Crystal & Space group & System & Functional & Remark & ω_max(Γ) [cm-1] \\
\hline
CoPtGe & F-43m & on the lattice of RhPtGe & DFT (PBEsol) & without LO-TO splitting & 225 \\